First-principles data

| formula | symmetry | system | theory | remark | result |
|---|---|---|---|---|---|
| Cl diffusing along the Ir(111)/TiN(111) CSL interface (Ti termination) | - | 16:13 coincidence cell, rotation angle 13.9°, TiN strained by 0.8% and 0.8% | DFT-PBEsol | the same calculation in r2SCAN missed its lab check; an idealized interface | Cl–V pair migration energy along [-101] (Ir sites) 3.97 eV; Cl–V pair migration energy along [1-21] (Ir sites) 3.97 eV; migration energy of the Cl interstitial or interstitialcy along [-101] 2.04 eV; migration energy of the Cl interstitial or interstitialcy along [1-21] 2.04 eV |
| alpha-Al2O3 | R-3c | interstitial Ni, net spin 1 μB at charge +1 and 0 μB at charge 0 | DFT-r2SCAN | such energies were too low in their lab check | E_opt (vertical), electron photoionization to the conduction band from charge 0 4.37 eV; Eem for hole capture at q = 0 (vertical, if radiative) 2.78 eV; vertical photoionization energy for hole emission from charge state +1 7.11 eV |
| hydroxylated m-HfO2(001) (7.6 bridging OH nm⁻²) | - | reaction O-H* + SiH3(NiPr2) → O-SiH3* + HNiPr2 (first ligand exchange), slab area 1.06 nm² per cell | r2SCAN+rVV10 | - | ZPE correction to E_ads (before reaction) 0.05 eV |
| SiH adsorbate on the Co/Si-terminated CoSi2(110) facet | - | - | r2SCAN+rVV10//rev-vdW-DF2 | the same calculation in rev-vdW-DF2 missed its lab check | formation energy relative to SiH4(g) and H2(g) -1.08 eV |
| TaN | P-62m | Pt migration by the vacancy mechanism, on Ta's site, paired with a vacancy of Ta | DFT-r2SCAN | not checked against measurements; may not be converged with the cell's size | Eb(solute–vacancy), with Eb > 0 for attraction 0.11 eV |
| the product complex of the gas-phase ligand exchange WOF4 + SiH(CH3)3 → WH(O)F3 + SiF(CH3)3 | - | singlet | ωB97X-D3(BJ) | - | tungsten–fluorine distance for the bond that the reaction cleaves 2.40 Å; MBO of the W–F bond that breaks in the reaction 0.15; silicon–hydrogen distance for the bond that the reaction cleaves 3.76 Å; MBO of the Si–H bond that breaks in the reaction 0.00; W–H distance (bond formed in the reaction) 1.72 Å; Mayer bond order of the new W–H bond made by the reaction 0.94 |
| In-Ga-Zn oxide (amorphous, 5:1:3 metal atomic ratio) | - | O atom (bonded to 3 In and 1 Ga; 3.26 Å from the defect) at interstitial H (charge +1; as a hydroxyl; nearest metals In at 2.6 Å, In at 2.6 Å, In at 2.7 Å, In at 2.7 Å and In at 2.8 Å) | HSE06 on r2SCAN geometries | such values missed their lab check; a learned potential made the glass | NQCC C_Q for ¹⁷O -2.46 MHz |
| Mo(110) (clean surface) | - | surface Mo atom (bonded to 10 Mo, and to O of the adsorbate; 0.1 Å above the adsorbate-free surface's top heavy atom; one of 2 alike) beside intact adsorbed BuPO3H2, adsorption density 0.65 nm⁻² | PBEsol ΔSCF on r2SCAN+rVV10 geometries | its lab check passed, but had no case like this | Mo 3d5/2 core-level binding energy relative to EF (calibrated against one experimental peak) 227.77 eV; ΔBE(Mo 3d5/2) vs. the substrate peak -0.12 eV |